First-principles data

ordered SnS0.5Se0.5 (R-3m, No. 166)
functional: DFT (PBE)
formation energy: -0.42 eV per atom

CdPbSe2 (P3m1, No. 156)
functional: DFT (PBEsol)
formation energy: -0.40 eV per atom

ZrMoCN (P3m1)
functional: r2SCAN+rVV10
remark: doubtful: it includes the strain energy of another functional's geometry
formation energy: -0.58 eV per atom

CoMnNiPt (Pmmm, No. 47)
functional: DFT (PBE)
remark: doubtful: it includes the strain energy of another functional's geometry
formation energy: -0.11 eV per atom